Within r2SCAN, rubidium technetium fluoride (Rb$_{6}$TcF$_{12}$) [P$\bar{1}$] is found to have a calculated E$_{CBM}$ − E$_{VBM}$ in the gapped spin channel of 0.50 eV. FePd$_{3}$Pt$_{12}$ intermetallic [P4/mmm] was studied in r2SCAN, where its 3d orbital population per Fe atom (occupied states) equals 6.3, its barycentre of the filled part of the Fe 3d band referenced to the Fermi energy equals -4.12 eV, its 4d orbital population per Pd atom (occupied states) equals 9.2, its barycentre of the filled part of the Pd 4d band referenced to the Fermi energy equals -2.84 eV, its 5d orbital population per Pt atom (occupied states) equals 8.9 and its barycentre of the filled part of the Pt 5d band referenced to the Fermi energy equals -3.40 eV. (VO)$_{2}$F$_{4}$·3H$_{2}$O [C2/c] was studied in r²SCAN+U+rVV10, where its electron density-of-states effective mass equals 23 m_0, its N$_{c}$ at 300 K equals 2.8e+21 per cm³, its separation between the lowest conduction band and the next one of the same spin equals 0.03 eV, its density of states effective mass of holes equals 33 m_0, its effective density of states in the valence band at 300 K equals 4.7e+21 per cm³ and its ΔE to next VB (same spin) equals 0.02 eV. Within r2SCAN, platinum bismuth arsenide (PtBiAs) [P2$_{1}$3] is found to have a zz component of the Bi electric-field-gradient tensor in its principal axis system of 25.2 ×10²¹ V/m², an EFG asymmetry parameter η at the Bi site of 0.00, a Bi quadrupolar coupling constant C$_{Q}$ (absolute value) of 257 MHz, a Bi NQR frequency ν$_{NQR}$ (highest line) of 42.8 MHz, a zz component of the As electric-field-gradient tensor in its principal axis system of 1.37 ×10²¹ V/m² and an EFG asymmetry parameter η at the As site of 0.00. Sr2PdZn4Si3 [P-4m2] was studied in r2SCAN, where its L* equals 76, its CIELAB a* (+ red, − green) equals 1, its CIELAB yellow-blue coordinate b* equals -6 and its CIE 1976 a,b chroma equals 6. Y$_{3}$ZnGa$_{12}$ intermetallic [P4/mmm] was studied in r2SCAN, where its real part of the dielectric function at 633 nm equals -25 and its ε″(633 nm) equals 36. Hf$_{3}$Pd intermetallic [P4/mmm] was studied in r2SCAN, where its enthalpy of formation equals -0.3 eV per atom. Within r2SCAN, gadolinium zinc oxide (Gd$_{2}$ZnO$_{4}$) [C2/m] is found to have a hole effective mass along [100] of 1.4 m_0, a m$_{h}$* along b of 3.1 m_0 and a hole effective mass m$_{h}$* normal to the (001) plane of 16 m_0. Within r2SCAN, the 119Sn Mössbauer resonance in Pt$_{5}$InSn intermetallic [P4/mmm] is found to have a Sn Mössbauer shift δ (w.r.t. CaSnO$_{3}$ or SnO$_{2}$) of 1.34 mm/s, a quadrupole splitting (QS) at the Sn site of 0.44 mm/s, a zz component of the Sn electric-field-gradient tensor in its principal axis system of -5.30 ×10²¹ V/m² and an EFG asymmetry parameter η at the Sn site of 0.00. Within r2SCAN, LaGa$_{4}$ intermetallic [Imma] is found to have a 5d orbital population per La atom (occupied states) of 2.4, a barycentre of the filled part of the La 5d band referenced to the Fermi energy of -2.50 eV, a 4f orbital population per La atom (occupied states) of 0.2, a barycentre of the filled part of the La 4f band referenced to the Fermi energy of -1.54 eV, a 4s orbital population per Ga atom (occupied states) of 1.1 and a barycentre of the filled part of the Ga 4s band referenced to the Fermi energy of -5.87 eV. Within r2SCAN, Ni$_{21}$P$_{6}$Sb$_{2}$ [Fm$\bar{3}$m] is found to have a 450 nm reflectance of 49 %, a 550 nm reflectance of 50 %, a 633 nm reflectance of 47 % and a 650 nm reflectance of 47 %. Within r2SCAN, tantalum ruthenium silicide (Ta$_{2}$Ru$_{5}$Si) [Pbam] is found to have a bulk modulus B$_{0}$ of 288 GPa. Within r2SCAN, RuRh$_{6}$Pt intermetallic [P4/mmm] is found to have a ρ × λ (worst axis) of 6.08 ×10⁻¹⁶ Ω m². Within r2SCAN, HgO$_{24}$P$_{6}$Zr$_{4}$ [R$\bar{3}$] is found to have a 2p orbital population per O atom (occupied states) of 5.0 and a VBM-referenced center of mass of the occupied O 2p partial DOS of -2.72 eV. Zr2AsP [P63/mmc] was studied in r2SCAN, where its zz component of the Zr electric-field-gradient tensor in its principal axis system equals -2.90 ×10²¹ V/m², its EFG asymmetry parameter η at the Zr site equals 0.00, its Zr quadrupolar coupling constant C$_{Q}$ (absolute value) equals 12.3 MHz, its Zr NQR frequency ν$_{NQR}$ (highest line) equals 3.70 MHz, its zz component of the As electric-field-gradient tensor in its principal axis system equals -0.86 ×10²¹ V/m² and its EFG asymmetry parameter η at the As site equals 0.00. Within r²SCAN+rVV10 shifted to the HSE06 gap, K5AuSb2 [R-3m] is found to have an ordinary refractive index at 589 nm of 2.72 and a c-axis refractive index at 589 nm of 4.41.